Q: What does RPBE on r2SCAN geometries give for one impact of a neutral 5 eV H atom on F-terminated Si(100)-(2×1) (one F per dimer atom) (incident along the normal, on a line that passes 1.31 Å from Si 2.5 Å below the top and 0.63 Å from Si 3.9 Å below the top, slab at 0 K, at the moment of the greatest force on the projectile) (remark: not checked against measurements; one trajectory, not a mean)?
A: The PE vs. resting slab + distant projectile is 4.52 eV.

Q: What does r2SCAN+rVV10 give for the reaction O-MoOCl3* + H2O → O-MoCl3(OH)2* (addition across a double bond; following O-H* + MoOCl4 → O-MoOCl3* + HCl; the grafted Mo is bonded to one O of the surface) on α-cristobalite SiO₂(101) terminated by 4.9 non-geminal single silanol groups per nm² (1.63 nm² supercell)?
A: The d(H–O) at the TS (bond formed) is 1.14 angstrom, the d(Mo–O) at the TS (bond formed) is 2.10 angstrom, the TS bond length of the O–H bond that is cleaved is 1.32 angstrom and the lower bound on the imaginary frequency of the transition state is 1228 1/cm.

Task: estimate the ωB97M-V/C-PCM//B3LYP-D4 with no outer waters result for the aqueous equilibrium [Au(H2O)4]³⁺ + Cl⁻ ⇌ [AuCl(H2O)3]²⁺ + H2O (remark: the same calculation in ωB97M-V/SMD missed its lab check).
Answer: log10 of the complex formation constant at 25 °C 34.9

Q: What does PBEsol ΔSCF on r2SCAN geometries give for P_Si-Oᵢ in 4H-silicon carbide (P6₃mc) (4H polytype, charge +1, on the Si site with 4 C at 1.88 to 1.89 Å and the C site with 4 Si at 1.88 to 1.90 Å, atom: C with 1 O at 1.40 Å, 1 P at 1.78 Å and 2 Si at 1.87 to 1.91 Å, 1.4 Å from the defect) (remark: such values missed their lab check)?
A: The C 1s core-level shift relative to the same site in the perfect crystal is 2.11 eV and the C 1s core-level binding energy shift relative to the average over C sites in the perfect crystal is 2.08 eV.

Q: What does RPBE//r2SCAN+rVV10 give for the reaction Cl(g) → Cl(surface) on (2×1) O/Mo(110) surface (1/2 ML O in 3-fold hollows) with an additional 3.6 adsorbed Cl per nm² (1.12 nm² supercell) (remark: r2SCAN+rVV10 missed its lab check; a rebuilt layer, which a real surface needn't reach)?
A: The ΔE_r averaged over coverage from 0 to this value is -3.19 eV.

Task: estimate the PBE0-D3(BJ)//ωB97X-D3(BJ) result for gaseous V(OH)3⁻ (quartet, anion of: trihydroxovanadium) (remark: the doublet is spin-contaminated, so the true gap may differ much).
Answer: doublet-state electronic energy with respect to the quartet state 0.50 eV

Task: estimate the ωB97M-V//ωB97X-D3(BJ) result for the gas-phase dissociative ionization e⁻ + HfCl(NMe2)2 → HfCl(NMe2)⁺ + NMe2 + 2 e⁻ (remark: not checked against measurements).
Answer: thermochemical threshold at 0 K 10.43 eV

Task: estimate the r2SCAN on r2SCAN+rVV10 geometries result for a C atom (bonded to 3 H and Pt; one of 2 alike) of intact adsorbed Pt(MeCp)Me3 on bare C54-phase TiSi₂(001) (coverage 0.64 × 10¹⁴ cm⁻²) (remark: the thin slab distorts; the surface is metastable, as it has a lower form; partly dissociated, with a bond stretched by over 18%; at best metastable, as a reacted form is lower).
Answer: Bader effective charge of carbon in the ground state -0.15 e, C Bader charge (core-hole state, incl. hole charge) -1.08 e, ΔN_Bader of the adsorbate (core-hole state minus ground state, overestimates charge transfer) 0.87 and CLS_max − CLS_min for C 1s over like atoms (initial state) 0.07 eV

Task: estimate the LC-ωPBE-D3(BJ)/SMD//B3LYP-D4 with no outer waters result for the aqueous equilibrium [AsO2(HO2)2]⁻ + H2O2 + H2O ⇌ [As(HO2)3(OH)3]⁻ (ligand, in any protonation state: peroxide) (remark: not checked against measurements, and ωB97M-V/SMD's mean absolute error on binding constants is 8.1 log units).
Answer: common logarithm of the reaction equilibrium constant at 25 °C -4.5

Task: estimate the DFT (r2SCAN) result for w-GaN:Sc with Sc at 33.3% of cation sites ((0001) film, +2% biaxial strain, one Ga₃₂Sc₁₆N₄₈ SQS) (remark: not checked against measurements).
Answer: basal-plane static dielectric constant at fixed strain 11.22 and static dielectric constant parallel to c at constant strain, ε_∥^S 14.77

Q: What does r2SCAN+rVV10 give for single Zn atom on freestanding 1H-MoSe₂ monolayer with one Se vacancy in the top Se layer (landing site when arriving from above, periodic 80-atom sheet)?
A: The HOMO level, with the atom-side vacuum level as zero is -5.22 eV and the lowest unoccupied eigenvalue aligned to the electrostatic vacuum potential on the atom's side is -4.40 eV.

Task: estimate the ωB97M-V/SMD//B3LYP-D4 result for the transition state in the aqueous cleavage of the Ge-H bond of GeH(GeH3)2-H (a cluster model of germanium) by F⁻ (1 further explicit water, etchant at 1 mol/L, direct path with no adduct; at this point: Ge-F forms, Ge-H breaks and H transfer).
Answer: Ge(central)–H(leaving) Wiberg index 0.12, IAO-derived charge of the germanium center 0.56 e, IAO partial charge of the leaving hydrogen atom -0.22 e and Ge-F WBO (bond being formed) 0.50

Task: estimate the r2SCAN + Kubo-Greenwood on PBEsol geometries result for a random distribution of interstitial oxygen in nickel monoaluminide (Pm3̄m) (concentration of 2.8 per 100 host sites, no thermal vibrations, isotropic average) (remark: not checked against measurements; not fully relaxed).
Answer: ρ_0 33.9 uOhm cm and ratio of residual resistivity ρ_0 to defect content 12 μΩ cm per % of sites

Q: What does transition-state theory on r2SCAN-D4//PBE0-D3(BJ) give for the gas-phase reaction AlBr3 + H2O → AlBr2(OH) + HBr (remark: not checked against measurements; the saddle lies below the separated products; the reactants first form a complex; the barrier from the reactants' complex may be much higher)?
A: The log10(k′/s⁻¹), with k′ the pseudo-first-order rate constant at 100 Pa co-reactant and 200 °C is 5.2, the log10(k′/s⁻¹), with k′ the pseudo-first-order rate constant at 100 Pa co-reactant and 300 °C is 5.0 and the log10(k′/s⁻¹), with k′ the pseudo-first-order rate constant at 100 Pa co-reactant and 400 °C is 4.8.

Task: estimate the DFT (PBEsol) result for a rutile cell of 16 TiO₂ formula units with 2 Ti replaced with Al and 1 O atom removed ((001) epilayer, 0% biaxial strain, most stable atomic arrangement identified, sp. gr. Cm, ideal rutile crystal axes chosen so that a ≤ b) (remark: not checked against measurements).
Answer: unit cell parameter a 4.580 angstrom, lattice parameter b 4.580 angstrom, c 2.933 angstrom, V per formula unit 30.76 Å3 and largest absolute difference between a cell angle and 90° 1.1 °

Q: What does r2SCAN+rVV10 give for the reaction [C2H3O2]* + Ti(NMe2)4 → NMe2* + [C2H3O2]Ti(NMe2)3 (Ti(NMe2)4 = tetrakis(dimethylamido)titanium) at a full inhibitor layer of acetic acid (bound by AcOH + NH2* → C2H3O2* + NH3; 4.3 per nm²), less one molecule per cell, on NH₂/NH-terminated amorphous Si₃N₄ (4.3 NH₂/nm², 4.3 NH/nm²) (surface cell area 1.16 nm²) (remark: one patch of a glass that a learned potential made; the slab has a lower form)?
A: The d(Ti–O) of the reacting pair at the TS is 2.48 angstrom, the d(N–Si) of the reacting pair at the TS is 2.66 angstrom, the d(Ti–N) of the reacting pair at the TS is 2.10 angstrom and the d(O–Si) of the reacting pair at the TS is 1.75 angstrom.

Task: estimate the DFT (r2SCAN) result for InGaZnO₄:Ge (R3m, 25% substitution on the Zn site, [Ge] = 3.1×10²¹ cm⁻³) (periodically doped crystal, Ga and Zn segregated by layer, neutral dopants, cell held at the pristine r2SCAN size and shape, no spin-orbit interaction) (remark: not checked against measurements).
Answer: ratio of free-electron concentration to dopant concentration 2

Q: What does PBEsol on HSE06 geometries give for a Si vacancy (charge -1; spin moment 1 μB; 4.8 Å into the Si0.75Ge0.25 from the interface; nearest its centre are Si at 1.8 Å, Ge at 2.0 Å and Si at 2.0 Å) in a stack of SiO₂ on the (001) surface of Si₀.₇₅Ge₀.₂₅ constrained in plane to the silicon lattice (remark: atoms' shifts narrowly missed their lab check; one small model of the interface; the alloy is an ordered stand-in)?
A: The defect-induced chemical shift of the germanium 2p binding energy (initial state, one atom, higher-valued of 2 environments at 3.9 Å from the defect centre) is -0.27 eV, the initial-state shift in the 2p binding energy of one silicon atom caused by the defect centered 3.9 Å away is -0.36 eV, the initial-state shift in the 2p binding energy of one silicon atom caused by the defect centered 4.0 Å away is -0.40 eV and the initial-state shift in the 2p binding energy of one silicon atom caused by the defect centered 4.1 Å away is -0.30 eV.

Task: estimate the transition-state theory on r2SCAN+rVV10 (no better than guessing on published processes) result for the initial uptake of pentakis(dimethylamido)tantalum with no inhibitor on clean Cu(111) compared with amorphous HfO₂ with an OH density of 6.7 nm⁻² (precursor partial pressure 10 Pa) (remark: this method missed its lab check on sticking probabilities; first steps on ideal surfaces, not a film's selectivity; one patch of a glass that a learned potential made; this approach missed its lab check on selectivity; uptake on Cu(111) may be too high; uptake on HfO2 may be too high).
Answer: log10 of the uptake selectivity for Cu(111) over HfO₂ (ratio of rates) at 150 °C 0.0, log10 of the uptake selectivity for Cu(111) over HfO₂ (ratio of rates) at 250 °C 0.0 and log10 of the uptake selectivity for Cu(111) over HfO₂ (ratio of rates) at 350 °C -0.2

Task: estimate the r2SCAN+rVV10 result for the tetragonal (P42/nmc) phase of ZrO₂ doped with Er on 6.25% of cation sites, with 1.56% of the O sites vacant for charge compensation (epitaxially strained to the (001) plane of the polar phase at -2% biaxial strain, in its own lowest-energy orientation, single Zr₃₀Er₂O₆₃ SQS).
Answer: volume/cation 33.04 Å3 and σ_in-plane, mean (+ tensile, − compressive) -6.5 GPa

Task: estimate the RPBE on rescaled r2SCAN geometries result for one C atom captured by the Ti monovacancy in titanium aluminide (P4/mmm) (C coordinated by 2 Al and 3 Ti, vacancy formation energy included, C from CH₄ releasing H₂, removed Ti referenced to elemental Ti) (remark: not checked against measurements; run without spin, though r2SCAN would give the crystal moments; a site further from the vacancy may bind it more).
Answer: heat of solution without zero-point correction 2.97 eV and ZPE-corrected solution energy (ZPE from r2SCAN) 2.43 eV

Task: estimate the ωB97M-V/SMD//B3LYP-D4 with no outer waters result for aqueous [Ni(N2H4)(H2O)5]²⁺ (octahedral, triplet, ligand bound by 1 amine N; ligand, in any protonation state: hydrazine).
Answer: Ni partial atomic charge (IAO) 1.38 e, IAO-derived net charge of bound N₂H₄ 0.21 e, average IAO charge per water ligand 0.08 e, most positive IAO partial charge among the hydrogen atoms 0.435 e and unpaired spin population on the Ni atom 1.76

Task: estimate the r2SCAN+rVV10 result for the band of the bend of OH bonded to two Hf (the 3rd highest in wavenumber of 3 such; 2 modes per cell) at the reacting site before the step O-H* + SiMe3(NMe2) → O-SiMe3* + HNMe2 on OH-terminated monoclinic HfO₂(001) (7.6 bridging OH nm⁻²) (1.1 nm² surface cell) (remark: not checked against measurements; less sure, as it couples to atoms that were held).
Answer: out-of-plane IR intensity per cell 45 km/mol

Q: What does G0W0@r2SCAN + r2SCAN+rVV10 relaxation energies give for an Y_B center in hexagonal boron nitride (remark: may be too deep; less sure for a partly filled d or f shell; the host's gap may be too narrow; not converged with the cell's size; not checked against measurements)?
A: The (0/−) thermodynamic transition level above the valence band edge is 5.60 eV.